| Formula | Case | Method | Remark | Result |
|---|---|---|---|---|
| methylated amorphous SiO2 as a model for SiOCH, with 2.8 Si–CH3 nm⁻² and 1.4 OH nm⁻² | reaction O-H* + Ru(EtCp)2 → O-Ru(EtCp)* + EtCpH (Ru(EtCp)2 = bis(ethylcyclopentadienyl)ruthenium) at a full inhibitor layer of bis(dimethylamino)dimethylsilane (bound by SiMe2(NMe2)2 + H* → SiC4H12N* + C2H7N; 0.7 per nm²), 1.45 nm² supercell | rev-vdW-DF2//r2SCAN+rVV10 | not checked against measurements; an unconfirmed saddle; one patch of a glass that a learned potential made; the slab may have a lower form | transition-state energy (relative to the separated reactants) 1.70 eV; activation barrier (from the adsorbed state) 2.41 eV; shift of the transition-state energy by the inhibitor (inhibited less uninhibited surface, each at its best site) 0.50 eV |
| bare Ru(0001) | reaction Ru(PhEt)(Et-chd) → Ru(PhEt)* + Et-chd* (Ru(PhEt)(Et-chd) = (1-ethyl-1,4-cyclohexadiene)(ethylbenzene)ruthenium) at a full inhibitor layer of ethanol (bound by EtOH → C2H5O* + ½ H2; 5.7 per nm²), 1.57 nm² cell | r2SCAN+rVV10 | not checked against measurements; from a constrained structure, not a true saddle; the inhibitors move aside, over an unknown barrier | transition-state energy (relative to the separated reactants) 4.24 eV; activation barrier (from the adsorbed state) 5.00 eV; shift of the transition-state energy by the inhibitor (inhibited less uninhibited surface, each at its best site) 6.35 eV |
| amorphous HfO2 with 6.7 OH per nm² | reaction [C4H9N]H* + Hf(NMe2)4 → [C4H9N]Hf(NMe2)3* + HNMe2 (Hf(NMe2)4 = tetrakis(dimethylamido)hafnium) at a full inhibitor layer of butylamine (bound by BuNH2 + OH* → C4H10N* + H2O; 4.2 per nm²), 1.19 nm² cell | r2SCAN+rVV10 | not checked against measurements; one patch of a glass that a learned potential made | transition-state energy (relative to the separated reactants) 1.52 eV; activation barrier (from the adsorbed state) 2.26 eV; reaction energy (from the separated reactants to the adsorbed products) 0.51 eV; reaction energy (from the separated reactants to the separated products) 0.34 eV |
| amorphous Al2O3 with 7.2 OH per 100 Å² of surface | reaction O-H* + MoCl5 → O-MoCl4* + HCl at a full inhibitor layer of trichloro(propyl)silane (bound by Si(nPr)Cl3 + H* → SiC3H7Cl2* + HCl; 2.7 per nm²), less one molecule per cell,, 1.11 nm² supercell | r2SCAN+rVV10 | not checked against measurements; one patch of a glass that a learned potential made; the slab has a lower form | transition-state energy (relative to the separated reactants) -0.29 eV; activation barrier (from the adsorbed state) 1.09 eV; shift of the transition-state energy by the inhibitor (inhibited less uninhibited surface, each at its best site) 1.03 eV; reaction energy (from the separated reactants to the adsorbed products) -1.00 eV; reaction energy (from the separated reactants to the separated products) -0.94 eV |